First-principles data

crystal, space group, method, volume [Å3/atom]
BaRh3BAs, Cmcm, DFT (r2SCAN), 17.8
Au(BF4)F, P4/n, DFT (r2SCAN), 13.1
LiCa2FeN2, "P4_2/mnm, no. 136", DFT (r2SCAN), 15.7
Ba2YMoO6, "P2_1/c, no. 14", r2SCAN+U, 14.9
ScIrPdAl, "F-43m, no. 216", DFT (r2SCAN), 15.4
BaCu, "R-3m, no. 166", r2SCAN+rVV10, 34.8
Mg2Ni6BC, "Fm-3m, no. 225", DFT (r2SCAN), 11.0
KTl3(CO3)4, "R32, no. 155", DFT (r2SCAN), 13.9
FrFeP, "C2/m, no. 12", r2SCAN+rVV10, 32.0
Rb4ZnSi2O7, "P-1, no. 2", DFT (r2SCAN), 18.6
CeYbAgTe3, "Cmcm, no. 63", r2SCAN+rVV10, 30.2
PbGa2O5, "Cmcm, no. 63", DFT (r2SCAN), 12.5